Crystal, System, Theory, Remark, "Back-bond strength as mean ICOHP before modification, Si–Co bonds that stay intact at surface Si bonding to 1 added S [eV]", "avg. ICOHP (Si–Co back bonds, intact), after modification, surface Si bound to 1 added S [eV]"
initially bare Si-Co-Si-trilayer-terminated CoSi2(111) after adsorption of 0.9 S per nm², 1.10 nm² cell, r²SCAN+rVV10, from a provisional projection, -2.43, -2.05